First-principles data

[HSE06] BaSrY4O8 [F-43m]: calculated energy band gap = 5.04 eV